First-principles data

the gas-phase dissociative ionization e⁻ + MoO2Cl2(OH2) → MoO2Cl(OH2)⁺ + Cl + 2 e⁻
functional: PBE0-D3(BJ)//ωB97X-D3(BJ)
remark: not checked against measurements
Eth (thermochemical, 0 K): 11.28 eV

gaseous ReO3H⁺, doublet, rearranged, cation of: hydridotrioxorhenium
functional: ωB97X-D3(BJ)
zero-point energy correction: 0.526 eV
min. harmonic vib. freq.: 148 1/cm
maximum harmonic vibrational wavenumber: 3781 1/cm

Sc-Ta co-doped m-HfO₂ (P21/c), 12.5 cat% Sc and 12.5 cat% Ta, 0 GPa, Hf₂₄Sc₄Ta₄O₆₄ quasirandom supercell, single configuration
functional: r2SCAN+rVV10
O effective coordination number: 3.4
mean bond distance of O to its bonded neighbours: 2.113 angstrom

non-crystalline InGaZnO₄ formed by cooling at 3 kelvin per picosecond, Ga atom (bonded to 4 O at 1.83 to 1.92 Å), sample 1, generated by quenching, no defect introduced
functional: LAK on r2SCAN geometries
remark: such values missed their lab check; a learned potential made the glass
quadrupole interaction constant C_Q of the ⁷¹Ga nucleus: 15.9 MHz

beta-Ga₂O₃ [C2/m, #12], substitutional C impurity at the O site neighboring a substitutional N impurity at the O site, charge 0, spin 1/2, on the O site with 3 Ga at a mean 1.87 Å and the O site with 3 Ga at a mean 1.87 Å, about Cs symmetry, nucleus: O with 3 Ga at 1.84 to 1.96 Å, 3.11 Å from the atom with the most spin, mean of 2 alike
functional: HSE
remark: this charge is never the stable one
principal component of A(¹⁷O) with the smallest absolute value: -11.7 MHz
¹⁷O principal hyperfine coupling constant (middle by magnitude): -11.9 MHz
¹⁷O principal hyperfine coupling constant (largest in magnitude): -27.4 MHz
core contribution to the ¹⁷O Fermi contact term: 3.98 MHz

the reaction cyclo[CCCHCHCHCH]* → CHCHCHCHCC* on Si-terminated tetragonal WSi2(112)
functional: rev-vdW-DF2
remark: this method missed its lab check; the surface itself rearranges
reaction barrier measured from the adsorbed reactant: 1.61 eV

clean TiN (100) facet, inhibitor layer of butanal (bound by butanal → C4H7O* + ½ H2), simulation cell cross-section 1.78 nm²
functional: optB88-vdW//r2SCAN+rVV10
remark: r2SCAN+rVV10 missed its lab check on layers' densities and losses
full-layer coverage, until sites run out or further molecules gain over 0.7 eV less than the first: 5.6 molecules per nm²

surface reaction CHCCHCC_ads → CHCC_ads + CHC_ads at the Al/Co-terminated (110) surface of CoAl
functional: optB88-vdW//rev-vdW-DF2
remark: not checked against measurements
reaction energy with each species adsorbed separately: 0.79 eV

a-Ta₂O₅ with an OH site density of 4.7 sites/nm², reaction SiMe2(NMe2)2 → SiMe2(NMe2)* + NMe2* (SiMe2(NMe2)2 = bis(dimethylamino)dimethylsilane), simulation cell cross-section 1.27 nm²
functional: optB88-vdW//r2SCAN+rVV10
remark: r2SCAN+rVV10 missed its lab check on barriers; one patch of a glass that a learned potential made; the slab has a lower form
activation barrier relative to the adsorbed state: 0.98 eV
ΔETS (vs. separated reactants): -0.53 eV

Mg+Si co-substituted rocksalt GaN (cation-site fractions: 25% Mg, 25% Si), 0 GPa, Ga₂₄Mg₁₂Si₁₂N₄₈ quasirandom supercell, single configuration
functional: r2SCAN+rVV10
mean net Bader charge of Ga: 1.74 e
mean net Bader charge of Si: 3.11 e
mean net Bader charge of Mg: 1.72 e
mean net Bader charge of N: -2.07 e

Fe_Pt in free-standing monolayer 1T-PtSe₂
functional: HSE
remark: a hybrid suits the metal reservoir poorly; a lower bound, as the guest's own compounds aren't counted; not checked against measurements
formation energy of the neutral defect under Pt-rich conditions, with μ_Fe referenced to bcc Fe: 0.98 eV
formation energy of the neutral defect under Se-rich conditions, with μ_Fe referenced to bcc Fe: -0.57 eV

an extra Cd atom in hydrogenated amorphous silicon carbonitride (SiCN:H) with 39% H, charge +1, Fermi level at mid-gap, mean over cells' lowest sites
functional: HSE06 on r2SCAN geometries
remark: not checked against measurements; the glass is a bond-switching model; the glass settled further in some cells
incorporation energy relative to an isolated Cd atom: 1.45 eV